Computed values

With PBE, we obtain for Hf5SiN8 (space group F-43m, #216) (remark: doubtful) an elastic constant C11 of 362.3 GPa.

Calculations on In2HfTaSi2 (space group P-3m1, #164) with SevenNet-0 (machine-learned potential) yield an elastic constant C11 of 111.5 GPa, an elastic constant C12 of 171.5 GPa, an elastic constant C13 of 92.90 GPa, an elastic constant C33 of 201.9 GPa and an elastic constant C44 of 0.09 GPa.

Calculations on VZrCN (space group P3m1, #156) with SevenNet-0 (machine-learned potential) yield an elastic constant C11 of 396.9 GPa, an elastic constant C12 of 188.0 GPa, an elastic constant C13 of 173.8 GPa, an elastic constant C33 of 599.3 GPa and an elastic constant C44 of -5.99 GPa.

With MACE-MPA-0 (machine-learned potential), we obtain for yttrium scandate (space group P3m1, #156) (on the lattice of LaScO3) an elastic constant C11 of 162.8 GPa, an elastic constant C12 of 62.62 GPa, an elastic constant C13 of 12.60 GPa, an elastic constant C33 of -16.81 GPa and an elastic constant C44 of 45.46 GPa.

With r²SCAN+rVV10, we obtain for nickel (space group I4/mmm, #139) (remark: doubtful: the cell is unstable against strain in DFT) an elastic constant C11 of 192.2 GPa, an elastic constant C12 of 276.8 GPa, an elastic constant C13 of 169.4 GPa, an elastic constant C33 of 375.9 GPa and an elastic constant C44 of 152.6 GPa.

Calculations on AgPd2AuSn2 (space group P3m1, #156) with MACE-MPA-0 (machine-learned potential) yield an elastic constant C11 of 126.2 GPa, an elastic constant C12 of 97.18 GPa, an elastic constant C13 of 73.05 GPa, an elastic constant C33 of 112.5 GPa and an elastic constant C44 of 9.77 GPa.

With SevenNet-0 (machine-learned potential), we obtain for AgSe (space group F-43m) an elastic constant C11 of 45.31 GPa, an elastic constant C12 of 49.79 GPa and an elastic constant C44 of -4.24 GPa.

With PET-MAD-S 1.6 (machine-learned potential), we obtain for LiPbN (space group P42/mmc, #131) an elastic constant C11 of 105.2 GPa, an elastic constant C12 of 35.32 GPa, an elastic constant C13 of 49.07 GPa, an elastic constant C33 of 124.9 GPa and an elastic constant C44 of -6.42 GPa.

With MACE-MPA-0+D3(BJ) (machine-learned potential), we obtain for PbBi2SnO6 (space group R3, #146) an elastic constant C11 of 136.0 GPa, an elastic constant C12 of 127.5 GPa, an elastic constant C13 of 59.74 GPa, an elastic constant C33 of 69.58 GPa and an elastic constant C44 of 26.43 GPa.

Calculations on Co2Ru3Si10 (space group I4/mmm, #139) with SevenNet-l3i5 (machine-learned potential) (remark: doubtful: it relaxed to a cell whose proportions differ from the given one's by over 8%) yield an elastic constant C11 of 137.4 GPa, an elastic constant C12 of 175.9 GPa, an elastic constant C13 of 173.6 GPa, an elastic constant C33 of 282.8 GPa and an elastic constant C44 of 95.86 GPa.

With PBEsol, we obtain for Cd2PbSe3 (space group I-4m2) (remark: doubtful: the cell is unstable against strain in DFT) an elastic constant C11 of 59.59 GPa, an elastic constant C12 of 30.85 GPa, an elastic constant C13 of 42.11 GPa, an elastic constant C33 of 57.81 GPa and an elastic constant C44 of -48.59 GPa.

Calculations on Ta3C2 (space group P63/mmc, #194) with PET-MAD-S 1.6 (machine-learned potential) yield an elastic constant C11 of 366.2 GPa, an elastic constant C12 of 111.9 GPa, an elastic constant C13 of 166.3 GPa, an elastic constant C33 of 456.3 GPa and an elastic constant C44 of -2309 GPa.

With MACE-MPA-0 (machine-learned potential), we obtain for In2CuSn (space group Fm-3m) (on the lattice of Ag2CuSn) an elastic constant C11 of 166.4 GPa, an elastic constant C12 of 194.5 GPa and an elastic constant C44 of -2.77 GPa.

Calculations on SnZn4O5 (space group R3m, #160) with MACE-MPA-0 (machine-learned potential) yield an elastic constant C11 of 128.0 GPa, an elastic constant C12 of 109.0 GPa, an elastic constant C13 of 56.65 GPa, an elastic constant C33 of 180.4 GPa and an elastic constant C44 of -39.00 GPa.

Calculations on AuLi7O4 (space group R-3m, #166) with MACE-MPA-0 (machine-learned potential) yield an elastic constant C11 of 77.10 GPa, an elastic constant C12 of 40.49 GPa, an elastic constant C13 of 20.92 GPa, an elastic constant C33 of 84.02 GPa and an elastic constant C44 of 7.12 GPa.

Calculations on Cu2CoGa (space group Fm-3m, #225) with MACE-MPA-0 (machine-learned potential) yield an elastic constant C11 of 124.4 GPa, an elastic constant C12 of 147.3 GPa and an elastic constant C44 of 104.9 GPa.

Calculations on zinc germanium nitride (space group R-3m, #166) with MACE-MPA-0 (machine-learned potential) yield an elastic constant C11 of 341.9 GPa, an elastic constant C12 of 131.9 GPa, an elastic constant C13 of 65.52 GPa, an elastic constant C33 of 352.4 GPa and an elastic constant C44 of -3.72 GPa.

With PET-OMat-S (machine-learned potential), we obtain for Fe4P (space group Pm-3m, #221) an elastic constant C11 of 240.5 GPa, an elastic constant C12 of 16.49 GPa and an elastic constant C44 of -21.67 GPa.

Calculations on K5LiSe3 (space group P-62m) with PET-OMat-S (machine-learned potential) yield an elastic constant C11 of 27.58 GPa, an elastic constant C12 of 20.52 GPa, an elastic constant C13 of 0.59 GPa, an elastic constant C33 of 22.83 GPa and an elastic constant C44 of -1.68 GPa.

With r2SCAN, we obtain for Ni3Ga (space group Fm-3m, #225) (remark: doubtful: the cell is unstable against strain in DFT) an elastic constant C11 of 177.7 GPa, an elastic constant C12 of 216.9 GPa and an elastic constant C44 of 142.4 GPa.

Calculations on AuSbAsCl (space group R3m, #160) with PET-MAD-S 1.6 (machine-learned potential) yield an elastic constant C11 of 37.51 GPa, an elastic constant C12 of 25.59 GPa, an elastic constant C13 of 16.81 GPa, an elastic constant C33 of 29.63 GPa and an elastic constant C44 of 0.08 GPa.

With MACE-MPA-0 (machine-learned potential), we obtain for CuInCl4 (space group R-3m, #166) an elastic constant C11 of 22.22 GPa, an elastic constant C12 of 23.58 GPa, an elastic constant C13 of 9.47 GPa, an elastic constant C33 of 26.09 GPa and an elastic constant C44 of 9.43 GPa.

Calculations on ZnBi2TiO6 (space group R3, #146) with MACE-MPA-0 (machine-learned potential) yield an elastic constant C11 of 158.3 GPa, an elastic constant C12 of 87.06 GPa, an elastic constant C13 of 13.13 GPa, an elastic constant C33 of 98.20 GPa and an elastic constant C44 of 8.18 GPa.

With MACE-MPA-0 (machine-learned potential), we obtain for LiAgB2C2 (space group P-3m1, #164) an elastic constant C11 of 410.1 GPa, an elastic constant C12 of 117.5 GPa, an elastic constant C13 of 21.85 GPa, an elastic constant C33 of 64.62 GPa and an elastic constant C44 of -13.18 GPa.